{"formula": "Cs2ZnAlAs2Br", "sg": "I-4m2", "xc": "r2SCAN", "density [g/cm³]": 4.67, "energy above competing phases [meV/atom]": 6, "cohesive energy [eV/atom]": 2.96}
{"formula": "La6MgIn", "sg": "P4/mmm, #123", "xc": "r2SCAN", "density [g/cm³]": 6.07, "energy above competing phases [meV/atom]": 26, "cohesive energy [eV/atom]": 3.67, "states at Fermi level [per eV per atom]": 1.13}